{"formula": "Mg2Cd3ZnS6", "sg": "C222, #21", "xc": "DFT-PBEsol", "calculated band-gap energy [eV]": 1.81}
{"formula": "HfAuCuAl", "sg": "F-43m, #216", "case": "on the lattice of HfIrCuAl", "xc": "HISS", "calculated band-gap energy [eV]": 0.00}
{"formula": "YB", "sg": "R-3m", "xc": "HSE03", "calculated band-gap energy [eV]": 0.00}
{"formula": "BN (boron nitride)", "sg": "Fmm2, #42", "case": "at 1.5 GPa", "xc": "DFT (LDA)", "calculated band-gap energy [eV]": 3.06, "experimental value": "BN (phase not stated) at ambient pressure: band gap 6.0 eV (indirect)"}
{"formula": "CsSnGaF6", "sg": "P1, #1", "case": "-3.6% uniaxial strain along [001]", "xc": "AM05", "calculated band-gap energy [eV]": 4.36}
{"formula": "Pb2Ge3", "sg": "R-3m", "xc": "DFT-PBEsol", "calculated band-gap energy [eV]": 0.00}
{"formula": "Cd2Si2PSb3", "sg": "C2, #5", "xc": "HISS+SOC", "calculated band-gap energy [eV]": 1.30}
{"formula": "NaAg2ScCl6", "sg": "R3, #146", "xc": "GW (G₀W₀@r2SCAN)", "calculated band-gap energy [eV]": 5.21}
{"formula": "Nb4Si3GeSe4", "sg": "I-42m, #121", "xc": "HSE06+D3(BJ)", "calculated band-gap energy [eV]": 0.00}
{"formula": "AgCu2I4", "sg": "I-4", "xc": "DFT-HSE06", "calculated band-gap energy [eV]": 0.00}
{"formula": "La2O2Se (lanthanum oxyselenide)", "sg": "P-3m1, #164", "case": "at 1 GPa", "xc": "optB88-vdW", "calculated band-gap energy [eV]": 2.43}
{"formula": "Ba2MgCdZn2Se6", "sg": "C2/m, #12", "xc": "WC", "calculated band-gap energy [eV]": 1.85}
{"formula": "Rb2Li2TeSe", "sg": "Imma, #74", "xc": "DFT-HSE06", "calculated band-gap energy [eV]": 3.06}
{"formula": "Ca2SiTe4", "sg": "I-42m, #121", "xc": "DFT-PBEsol", "calculated band-gap energy [eV]": 1.18}
{"formula": "IrPtSn4", "sg": "P4/mmm", "xc": "TM", "calculated band-gap energy [eV]": 0.00}
{"formula": "RbInTe2", "sg": "I4/mcm", "xc": "M05-2X", "calculated band-gap energy [eV]": 4.29}
{"formula": "CsYTe2", "sg": "R3m", "xc": "SCAN", "calculated band-gap energy [eV]": 1.75}
{"formula": "GeO (germanium monoxide)", "sg": "P2_13, #198", "xc": "DFT-HSE06", "calculated band-gap energy [eV]": 3.57}
{"formula": "TaWSe3Te", "sg": "P3m1, #156", "case": "+3% biaxial strain in the (0001) plane", "xc": "TASK", "calculated band-gap energy [eV]": 0.00}
{"formula": "FrInTe2", "sg": "P6_3/mmc, #194", "case": "on the lattice of FrLuTe2", "xc": "DFT-HSE06", "calculated band-gap energy [eV]": 1.04}
{"formula": "NbSe2Cl2", "sg": "C2/m, #12", "xc": "HSE06+D3(BJ)", "calculated band-gap energy [eV]": 1.33}
{"formula": "SrLaAsS", "sg": "R3m, #160", "case": "+1.8% shear strain between [11-20] and [0001]", "xc": "DFT-HSE06", "calculated band-gap energy [eV]": 1.30}
{"formula": "BaMg2P2O8", "sg": "P-3", "case": "on the lattice of SrMg2P2O8", "xc": "mBJ", "calculated band-gap energy [eV]": 8.33}
{"formula": "MgAl2Si2", "sg": "P-3m1", "xc": "WC", "calculated band-gap energy [eV]": 0.00}